The reaction [C4H6O2]H* + RuO4 → [C4H6O2]ORuO2(OH)* at a full inhibitor layer of butanoic acid (bound by nPrCOOH + OH* → C4H7O2* + H2O; 0.7 per nm²) on methylated a-SiO₂ (SiOCH model) with 2.8 Si-CH₃ and 1.4 OH per nm² (in-plane cell area 1.45 nm²) was studied in r2SCAN+rVV10 (remark: one patch of a glass that a learned potential made; the slab may have a lower form), where its H–O distance between the reacting atoms in the transition state equals 1.12 Å, its C–O distance between the reacting atoms in the transition state equals 2.47 Å and its C–H distance between the reacting atoms in the transition state equals 1.48 Å.